DFT results

With r²SCAN + one-dimensional multiphonon theory with HSE06 coupling, we obtain for Co in an interstitial position in monoclinic hafnium oxide (P21/c) (μ_tot(q = +2) = 1 μB, μ_tot(q = +1) = 2 μB) (remark: a lower electronic state was found; from an extrapolated curve; other routes probably dominate; such values missed their lab check badly, and real capture can be far faster) an electron-capture cross section of the +2 charge state at 300 K, direct multiphonon process of 6.9e-21 cm².